DFT results

bare tetragonal SrTiO3(001), SrO-ended, etch step *Sr + *OH + HF(g) → *Sr-F + H2O(g) (HF turning OH into H2O, with its F going to Sr; once the site has reacted with 1 HF), 1.21 nm² cell
functional: r2SCAN+rVV10
equilibrium length of the newly formed Sr-F bond in the optimized product structure: 2.38 Å